AgMg2Ni (Fm-3m) by PET-OMat-S (machine-learned potential) (remark: without LO-TO splitting) => ω_max(Γ) 272 cm⁻¹
Sr2YS3 (P-3m1) by SevenNet-0 (machine-learned potential) (remark: without LO-TO splitting) => ω_max(Γ) 246 cm⁻¹